Computed values

Task: estimate the r²SCAN result for GaScZn3O6 in R3m, rhombohedral (remark: signs depend on the cell's orientation).
Answer: piezo coefficient d15 -2.6 pC/N, piezo coefficient d22 0.8 pC/N, piezo coefficient d31 -0.9 pC/N and piezo coefficient d33 2.1 pC/N

Q: What does r2SCAN+U and HSE06 give for double perovskite Ti2MnCaO6 in P4_2mc, tetragonal (remark: signs depend on the cell's orientation)?
A: The piezo coefficient d15 is 4.5 pC/N, the piezo coefficient d31 is -5.5 pC/N and the piezo coefficient d33 is 22.9 pC/N.

Task: estimate the r2SCAN+U and HSE06 result for TiV3O8 in Cc (remark: signs depend on the cell's orientation).
Answer: piezo coefficient d11 1.0 pC/N, piezo coefficient d12 1.0 pC/N, piezo coefficient d13 -0.9 pC/N, piezo coefficient d15 2.2 pC/N, piezo coefficient d24 -0.4 pC/N and piezo coefficient d26 -1.4 pC/N

Task: estimate the r2SCAN+rVV10 and r2SCAN result for SnBa4Te5 in I4, tetragonal (remark: signs depend on the cell's orientation).
Answer: piezo coefficient d14 7.8 pC/N, piezo coefficient d15 -13.9 pC/N, piezo coefficient d31 -0.7 pC/N and piezo coefficient d33 -1.8 pC/N

Task: estimate the r²SCAN result for Mg2(PO4)Cl in Pna21 (remark: signs depend on the cell's orientation).
Answer: piezo coefficient d15 -5.6 pC/N, piezo coefficient d24 -12.3 pC/N, piezo coefficient d31 -3.6 pC/N, piezo coefficient d32 -4.3 pC/N and piezo coefficient d33 3.8 pC/N

Q: What does r2SCAN+rVV10 and r2SCAN give for ZnCaSrAs2 in Cmc2_1, orthorhombic (remark: signs depend on the cell's orientation)?
A: The piezo coefficient d15 is 3.3 pC/N, the piezo coefficient d24 is 11.9 pC/N, the piezo coefficient d31 is 2.7 pC/N, the piezo coefficient d32 is 17.7 pC/N and the piezo coefficient d33 is -30.0 pC/N.

Q: What does r2SCAN+U and HSE06 give for CaMn2P4O14 in P1, triclinic (remark: signs depend on the cell's orientation)?
A: The piezo coefficient d31 is 1.3 pC/N, the piezo coefficient d32 is -1.4 pC/N, the piezo coefficient d33 is -5.4 pC/N, the piezo coefficient d34 is -5.8 pC/N, the piezo coefficient d35 is 8.5 pC/N and the piezo coefficient d36 is 7.3 pC/N.

Task: estimate the r²SCAN result for BiInPd2Zr2 in I-42d, tetragonal (remark: signs depend on the cell's orientation).
Answer: piezo coefficient d14 0.3 pC/N and piezo coefficient d36 0.7 pC/N

Q: What does r2SCAN+rVV10 and r2SCAN give for cadmium sulfide in P6_3mc, hexagonal (remark: signs depend on the cell's orientation)?
A: The piezo coefficient d15 is -14.9 pC/N, the piezo coefficient d31 is -4.5 pC/N and the piezo coefficient d33 is 9.0 pC/N.

Q: What does r2SCAN+U and HSE06 give for TaTiFeO6 in P4_2nm, tetragonal (remark: signs depend on the cell's orientation)?
A: The piezo coefficient d15 is 3.8 pC/N, the piezo coefficient d31 is 0.8 pC/N and the piezo coefficient d33 is -0.4 pC/N.

Q: What does r²SCAN give for Li2CuSb in F-43m (remark: signs depend on the cell's orientation)?
A: The piezo coefficient d14 is -9.4 pC/N.

Q: What does r²SCAN give for SnAl2O4 in Ama2, orthorhombic (remark: signs depend on the cell's orientation)?
A: The piezo coefficient d15 is 11.6 pC/N, the piezo coefficient d24 is 52.0 pC/N, the piezo coefficient d31 is 1.9 pC/N, the piezo coefficient d32 is 6.6 pC/N and the piezo coefficient d33 is 1.3 pC/N.

Q: What does r²SCAN give for AlGaP2 in P-4m2, tetragonal (remark: signs depend on the cell's orientation)?
A: The piezo coefficient d15 is 1.0 pC/N and the piezo coefficient d31 is 0.4 pC/N.

Task: estimate the r²SCAN result for alpha-lithium amide in I-4, tetragonal (remark: signs depend on the cell's orientation).
Answer: piezo coefficient d14 7.5 pC/N, piezo coefficient d15 -7.9 pC/N, piezo coefficient d31 0.2 pC/N and piezo coefficient d36 -8.9 pC/N

Q: What does r²SCAN give for half-Heusler IrZrSb (remark: signs depend on the cell's orientation)?
A: The piezo coefficient d14 is -3.2 pC/N.

Q: What does r2SCAN and HSE06 give for CoCaOS in P6_3mc, hexagonal (remark: signs depend on the cell's orientation)?
A: The piezo coefficient d15 is 7.7 pC/N, the piezo coefficient d31 is 3.9 pC/N and the piezo coefficient d33 is -4.9 pC/N.

Q: What does r2SCAN+rVV10 and r2SCAN give for InAgTeS in Cc, monoclinic (remark: signs depend on the cell's orientation)?
A: The piezo coefficient d11 is -2.4 pC/N, the piezo coefficient d12 is 1.9 pC/N, the piezo coefficient d13 is 0.8 pC/N, the piezo coefficient d15 is -11.9 pC/N, the piezo coefficient d24 is 11.5 pC/N and the piezo coefficient d26 is 7.2 pC/N.

Task: estimate the r²SCAN result for Al2CaSb2O7 in R32, rhombohedral (remark: signs depend on the cell's orientation).
Answer: piezo coefficient d11 -1.0 pC/N and piezo coefficient d14 -4.9 pC/N

Q: What does r²SCAN give for chalcopyrite magnesium silicon phosphide (remark: signs depend on the cell's orientation)?
A: The piezo coefficient d14 is 2.5 pC/N and the piezo coefficient d36 is 7.2 pC/N.

Q: What does r2SCAN and HSE06 give for CuBaTeO6 in P312, trigonal (remark: signs depend on the cell's orientation)?
A: The piezo coefficient d14 is -9.4 pC/N and the piezo coefficient d22 is -6.4 pC/N.

Q: What does r²SCAN give for BeSiAsP in Cc, monoclinic (remark: signs depend on the cell's orientation)?
A: The piezo coefficient d31 is 0.9 pC/N, the piezo coefficient d32 is -0.9 pC/N, the piezo coefficient d33 is 0.0 pC/N and the piezo coefficient d35 is -0.1 pC/N.

Q: What does r2SCAN+rVV10 and r2SCAN give for TiPb15O17 in Pmm2, orthorhombic (remark: signs depend on the cell's orientation)?
A: The piezo coefficient d15 is 9.7 pC/N, the piezo coefficient d24 is 5.9 pC/N, the piezo coefficient d31 is 2.9 pC/N, the piezo coefficient d32 is -3.6 pC/N and the piezo coefficient d33 is 7.5 pC/N.

Q: What does r²SCAN give for PdAg3F7 in Cm, monoclinic (remark: signs depend on the cell's orientation)?
A: The piezo coefficient d11 is -5.7 pC/N, the piezo coefficient d12 is 2.2 pC/N, the piezo coefficient d13 is 6.6 pC/N, the piezo coefficient d15 is 6.0 pC/N, the piezo coefficient d24 is 53.3 pC/N and the piezo coefficient d26 is 6.1 pC/N.

Q: What does r²SCAN give for kilchoanite (tricalcium disilicate) (remark: signs depend on the cell's orientation)?
A: The piezo coefficient d15 is -7.7 pC/N, the piezo coefficient d24 is -0.6 pC/N, the piezo coefficient d31 is -2.0 pC/N, the piezo coefficient d32 is 1.0 pC/N and the piezo coefficient d33 is 0.5 pC/N.